## La$_3$VAlS$_7$ (P6$_3$), neutral missing lanthanum atom (Va$_{La}$), 24-atom simulation cell, with respect to the elemental phases
r²SCAN+rVV10 results
remark: not the ground state; doubtful: it includes the strain energy of another functional's geometry
formation enthalpy: 7.52 eV

## Zr$_3$Zn$_3$N (Fd$\bar{3}$m)
r²SCAN+D3(BJ)-ATM results
electronic density of states near the Fermi level (within about 0.4 eV): 0.596 states/eV per atom

## BaAsF (Cmcm), (001) surface, 4.3 Å film
DFT-PBEsol results
workfunction: 3.58 eV

## Nb$_3$Zn (Pm$\bar{3}$n), neutral antisite zinc on the niobium sublattice (Zn$_{Nb}$), 32 atoms per supercell
DFT-HSE06 results
electronic density of states near the Fermi level (within about 0.4 eV): 0.865 states/eV per atom

## In$_4$Al$_3$P$_3$As$_4$ (Cm)
TM results
computed largest gap near E$_F$: 0.733 eV
computed HOMO-LUMO gap: 0.733 eV

## SrPtZn(100) (P4/nmm), 6.5 Å thick film
GAM results
remark: doubtful: it includes the strain energy of another functional's geometry
γ$_{surf}$: 0.60 J m-2

## CdZn$_2$Te$_3$ (Cmc2$_1$)
DFT-r2SCAN results
CBM effective mass: 0.11 m_0

## Sc$_6$Ru$_5$Fe (Immm), neutral antisite iron on the ruthenium sublattice (Fe$_{Ru}$) (site 3 of 3), 24 atoms per supercell
DFT (LDA) results
electronic density of states near the Fermi level (within about 0.4 eV): 1.029 states/eV per atom
spin polarisation in the vicinity of the Fermi level: -41.68 %
total magnetization of the cell: 5.077 μB
largest atomic spin magnetic moment: 1.621 μB

## Ta$_2$WTiC$_4$ (I$\bar{4}$m2)
r²SCAN+SOC results
electronic density of states near the Fermi level (within about 0.2 eV): 0.340 states/eV per atom

## SrClBr (Pm)
DFT-HSE06 results
computed largest gap near E$_F$: 5.829 eV
computed HOMO-LUMO gap: 5.829 eV

## Ti$_2$NiAl(100) (I4/mmm), 6.2 Å thick film
DFT-r2SCAN results
computed bandgap: 0.00 eV

## MgCoZn$_{11}$ (P$\bar{1}$)
r²SCAN+rVV10+SOC results
electronic density of states near the Fermi level (within about 0.4 eV): 0.327 states/eV per atom

## Sc$_4$Rh$_3$Cu (P4/mmm), neutral missing copper atom (V$_{Cu}$), 32 atoms per supercell
DFT-r2SCAN results
electronic density of states near the Fermi level (within about 0.4 eV): 0.495 states/eV per atom

## Ca$_2$MnBr$_6$, neutral missing calcium atom (V$_{Ca}$) in a sheet, 27-atom simulation cell, with respect to the elemental phases
DFT-HSE06 results
formation enthalpy: 8.10 eV

## WMo3S2Te6 (Cm), neutral Te vacancy (site 5 of 6), 24-atom cell
rVV10 results
remark: doubtful
total magnetization of the cell: 0.222 μB
largest atomic spin magnetic moment: 0.086 μB

## GaAl$_2$AsSb$_2$(100) (I$\bar{4}$m2), 4.2 Å thick film
r²SCAN+D3(BJ)-ATM results
γ$_{surf}$: 0.64 J m-2

## Cu$_3$AsS$_4$ (P$\bar{4}$3m), lead incorporated on the arsenic sublattice (Pb$_{As}$), 1 in every 4 substituted
DFT-r2SCAN results
electronic density of states near the Fermi level (within about 0.4 eV): 0.394 states/eV per atom

## MoBiF6 (R-3)
WC results
CBM effective mass: 0.93 m_0

## Li$_5$Cu (Amm2)
DFT-HSE06 results
formation energy from the elements: 0.02 eV per atom

## Co$_3$AuSb$_{12}$ (R$\bar{3}$), neutral missing cobalt atom (V$_{Co}$), 32-atom simulation cell, with respect to the elemental phases
DFT-PBEsol results
formation enthalpy: 1.49 eV

## RbO$_4$I (I4$_1$/a)
MVS results
computed minimum vertical band gap: 3.912 eV

## Sr$_2$Pd$_4$ZnP$_3$ (P$\bar{4}$m2), cadmium incorporated on the palladium sublattice (Cd$_{Pd}$) (site 1 of 3), 1 in every 16 substituted
DFT-HSE06 results
energy of substitution: 0.95 eV

## Ca2InBi5 (I4/mmm), neutral Ca-on-Bi antisite (next to 6 Bi, 4 Ca and 2 In), 32-atom cell
DFT-PBEsol results
electronic density of states near the Fermi level (within about 0.4 eV): 0.507 states/eV per atom

## La$_5$As$_4$S(110) (I4/mmm), 12.1 Å thick film
DFT-r2SCAN results
workfunction: 3.04 eV